With r²SCAN+rVV10, we obtain for αII-O5PV (temperature: 600 K) a wavenumber below which modes carry 50% of the heat in a polycrystal with 100 nm grains of 99 1/cm and a wavenumber below which modes carry 90% of the heat in a polycrystal with 100 nm grains of 425 1/cm. Calculations on BiGaPd2Ti2 in I-42d, tetragonal (temperature: 300 K) with DFT-r2SCAN yield a wavenumber below which modes carry 50% of the heat in a polycrystal with 100 nm grains of 52 1/cm and a wavenumber below which modes carry 90% of the heat in a polycrystal with 100 nm grains of 109 1/cm.